DFT results

r²SCAN shifted to the HSE06 gap run on KNa2AlH6 (R3, #146) finished: refractive index at 589 nm (E ⊥ c) = 1.73, refractive index for 589 nm light polarised parallel to the c-axis = 1.72
r²SCAN+U shifted to the HSE06 gap run on Li2Fe(CO3)(PO4) (P-1, #2) finished: index of refraction at 589 nm for light polarized almost perpendicular to the ac-plane = 1.67, refractive index n for 589 nm light polarised nearly normal to the b–c plane = 1.71, principal index of refraction at λ = 589 nm with vibration direction 9° from c = 1.81
r²SCAN shifted to the HSE06 gap run on KAu(IO3)4 (P1, #1) finished: index of refraction at 9° to the a-axis for a wavelength of 589 nm = 1.95, index of refraction at 589 nm for light polarized almost perpendicular to the ac-plane = 2.12, principal index of refraction at λ = 589 nm with vibration direction 11° from c = 2.20
r²SCAN+rVV10 shifted to the HSE06 gap run on Sr4BiNTe (Cmcm, #63) finished: a-axis refractive index at 589 nm = 3.08, n (E ∥ b, λ = 589 nm) = 3.00, refractive index for 589 nm light polarised parallel to the c-axis = 3.15
r²SCAN shifted to the HSE06 gap run on Ag2InF5 (Cmcm, #63) finished: a-axis refractive index at 589 nm = 1.56, n (E ∥ b, λ = 589 nm) = 1.57, refractive index for 589 nm light polarised parallel to the c-axis = 1.62
r²SCAN shifted to the HSE06 gap run on KSr(CO3)F (P-6m2) finished: refractive index at 589 nm (E ⊥ c) = 1.55, refractive index for 589 nm light polarised parallel to the c-axis = 1.45
r²SCAN+rVV10 shifted to the HSE06 gap run on Cs5P5Se12 (P-4, #81) finished: refractive index at 589 nm (E ⊥ c) = 2.61, refractive index for 589 nm light polarised parallel to the c-axis = 2.49
r²SCAN+rVV10 shifted to the HSE06 gap run on RbLiTiCl6 (P312, #149) finished: refractive index at 589 nm (E ⊥ c) = 1.88, refractive index for 589 nm light polarised parallel to the c-axis = 1.86